Computed values

At the MS-PBEl level, NbSi5C6 [#156] shows a density of states within about 0.4 eV of the Fermi level of 0.186 states/eV per atom. According to HSE06 hybrid DFT, AuCu2La4Ge [#25] has a density of states within about 0.4 eV of the Fermi level of 0.842 states/eV per atom, a highest zone-centre vibration of the computed cell of 148.0 cm⁻¹ and an energy of mixing from La4Au3Ge and La4Cu3Ge in the Pmm2 structure of -3.483 meV/atom. According to HSE03+SOC, Ti3ZrHf2N6 [#12] (+1.6% uniaxial strain along [100]) has a density of states within about 0.4 eV of the Fermi level of 0.334 states/eV per atom, an energy relative to the unstrained cell of 3.189 meV/atom and a uniaxial stress, positive in tension of 6.042 GPa. According to vdW-DF-cx, Au6Pd2ScHf3 [#107] has a density of states within about 0.4 eV of the Fermi level of 0.364 states/eV per atom.